Ni₃PdSn₄Sr₂ in #115 was studied in r2SCAN meta-GGA, where its Sn 5p PDOS per atom integrated over occupied states equals 3.1 and its mean energy of the filled tin 5p states measured from the Fermi level equals -2.74 eV.

Within GW (G0W0@r2SCAN), ordered Sc₀.₂₅Al₀.₇₅N in #8 is found to have a computed band gap E_g of 5.4 eV.